First-principles data

orthorhombic platinum nickel silicide (PtNiSi2) in Pmn2_1, (010) slab, 16.2 Å thick film
functional: MACE-MPA-0 (machine-learned potential)
surface energy γ: 1.67 J m⁻²

monoclinic HfTaS2Se2 in P2/m, freestanding sheet, 1-layer slab
functional: PBE+D3(BJ)
formation energy per atom: -1.11 eV atom⁻¹